compound & symmetry & case & theory & remark & smallest-magnitude principal value of the ¹⁷⁷Hf hyperfine tensor [MHz] & ¹⁷⁷Hf A-tensor eigenvalue of intermediate magnitude [MHz] & hafnium-177 hyperfine interaction tensor eigenvalue farthest from zero [MHz] \\
\hline
monoclinic HfO$_2$ & P2$_1$/c, No. 14 & Hf-site Sn neighboring an O interstitial, charge -1, spin 1/2, about C1 symmetry, nucleus: Hf with 8 O at 2.05 to 2.33 Å, 2.18 Å from the atom with the most spin & DFT-HSE06 & this charge is never the stable one; the isotropic part lacks core polarization & -20.1 & -21.0 & -22.6 \\